According to transition-state theory with Eckart tunneling on ωB97M-V//ωB97X-D3(BJ), the gas-phase reaction MoCl5 + Si(OH)(CH3)(OSiH3)2 → Mo(OSi(CH3)(OSiH3)2)Cl4 + HCl (second reactant: a molecular model of a silanol beside a methyl; surface modeled: a low-k organosilicate) (remark: not checked against measurements; overstated, as the saddle lies below the reactants) has a log₁₀ of the rate coefficient in cm³ molecule⁻¹ s⁻¹ at 100 °C in the high-pressure limit of -16.3, a log₁₀ of the rate coefficient in cm³ molecule⁻¹ s⁻¹ at 200 °C in the high-pressure limit of -16.5, a log₁₀ of the rate coefficient in cm³ molecule⁻¹ s⁻¹ at 300 °C in the high-pressure limit of -16.6 and a log₁₀ of the rate coefficient in cm³ molecule⁻¹ s⁻¹ at 400 °C in the high-pressure limit of -16.6.
According to PW6B95-D3(BJ)//ωB97X-D3(BJ), an intermediate of the gas-phase protolysis Ru(EtCp)(dmpd) + HCl → Ru(EtCp)Cl + Hdmpd (singlet, whose only reacting bonds are the old Ru-C and the new H-C; Hdmpd: 2,4-dimethyl-1,3-pentadiene, dmpd: 2,4-dimethylpentadienyl) (remark: not checked against measurements) has an enthalpy at 298 K with respect to the infinitely separated reactants of 26.4 kJ mol⁻¹.
According to ωB97M-V/SMD//B3LYP-D4, intermediate IM2 in the Si-N bond-breaking reaction of HF2⁻(aq) with the SiCN model cluster Si(NH2)3-N(CH3)SiH3 (3 further explicit waters, etchant at 1 mol/L, associative path; at this point: adduct) has a WBI(Si–N_leaving) of 0.41, an IAO charge on the central Si atom of 1.77 e, a charge of the departing N atom in the intrinsic atomic orbital basis of -0.82 e and a Wiberg bond order of the new Si–F bond of 0.49.
According to ωB97M-V//ωB97X-D3(BJ), the formation of the NH2⁺/SnF2⁻ ion pair in electron collisions with free SnF2(NH2) molecules (remark: not checked against measurements) has a thermodynamic threshold (T = 0 K) of 11.07 eV.